corundum-type In2O3 (R-3c) was studied in r2SCAN meta-GGA, where its c$_{44}$ equals 66.42 GPa, its Poisson's ratio ν$_{H}$ in the Hill approximation equals 0.328, its aggregate compressional wave velocity V$_{P}$ equals 6.088 km/s, its transverse wave speed c$_{T}$ in a polycrystalline solid equals 3.080 km/s and its elastic Debye temperature θ$_{D}$ equals 439.9 K.
A (11$\bar{2}$0) slab of GaAlN$_{2}$ (P3m1, #156) (4.7 Å film) was studied in HSE06@PBE, where its E$_{vac}$ − E$_{VBM}$ equals 6.3 eV.
Within DFT (PBE), a $\mathrm{C_{N}}$ center in Hf$_{2}$N$_{2}$S (P6$_{3}$/mmc, #194) (1 in 12) is found to have a substitution energy E$_{sub}$ of 3.9 eV.
Within PBE+rVV10L, a neutral Sc vacancy in ScN (I4/mmm) (under -3% of biaxial strain in the (001) plane, 32-atom cell, N-rich) (remark: doubtful: it includes the strain energy of another functional's geometry) is found to have an E$_{f}$ of 5.2 eV.
A neutral C vacancy (next to 4 W) in WSiC2 (P3m1) (32-atom cell) was studied in DFT (PBEsol), where its average DOS within approximately ±0.4 eV of the Fermi level equals 0.298 states/eV per atom.
TaNbC (P3m1, #156) was studied in DFT (PBEsol), where its lowest zone-center optical phonon frequency (negative if imaginary) equals 148.9 cm⁻¹.
A (11$\bar{2}$0) slab of Mg$_{3}$SSe$_{2}$ (P3m1, #156) (8.3 Å film) was studied in HSE06@PBE, where its calculated min. direct gap equals 3.789 eV.
Within HSE06@PBE, a (11$\bar{2}$0) slab of rhombohedral BiAlO$_{3}$ (10.7 Å film) is found to have a calculated min. direct gap of 3.416 eV.
A nanosheet of NbMo$_{2}$S$_{6}$ (Cm, #8) (2 layers) was studied in DFT-LDA, where its average DOS within approximately ±0.2 eV of the Fermi level equals 0.436 states/eV per atom.
Within r2SCAN meta-GGA, a $\mathrm{Hf_{Sc}}$ center in ScInAl$_{2}$O$_{6}$ (R3, #146) (1 in 4) (remark: doubtful: it includes the strain energy of another functional's geometry) is found to have a substitution energy E$_{sub}$ of 2.1 eV.
Within r2SCAN meta-GGA, Ag substituting for Cd (site 2 of 4) in Cd6SSe5 (R3) (16.7% Ag) is found to have an a of 7.417 Å, a c-axis lattice parameter of 21.01 Å, an average nearest-neighbor distance at the 4-coordinate dopant site of 2.601 Å and a volumetric strain based on volume per atom of -1.563 %.
Within HSE06@PBE, a (11$\bar{2}$0) slab of Pb$_{2}$SSe (R$\bar{3}$m, #166) (8.6 Å film) is found to have an E$_{vac}$ − E$_{VBM}$ of 5.1 eV.
Within PBE+SOC, In$_{4}$AlSb$_{5}$ (I$\bar{4}$, #82) (remark: doubtful: it includes the strain energy of another functional's geometry) is found to have a ΔE$_{f}$ of -0.1 eV/atom.
Within WC, Ga$_{2}$Sc$_{2}$PN$_{3}$ (I4/mmm, #139) (remark: doubtful) is found to have an average DOS within approximately ±0.4 eV of the Fermi level of 0.191 states/eV per atom.
Within PBE0, a $\mathrm{As_{P}}$ center (site 1 of 2) in anti-bixbyite Mg$_{3}$P$_{2}$ (1 in 16) is found to have a calculated largest gap near E$_{F}$ of 2.881 eV and a calculated HOMO-LUMO energy gap ΔE$_{HL}$ of 2.881 eV. Experimentally, undoped Mg3P2 (Ia-3) has a band gap of 1.6 eV (approximate value).
A $\mathrm{Pb_{In}}$ center (site 1 of 3) in In$_{3}$Ga$_{2}$N$_{5}$ (Cm, #8) (1 in 9) was studied in DFT (PBEsol), where its substitution energy E$_{sub}$ equals 1.9 eV.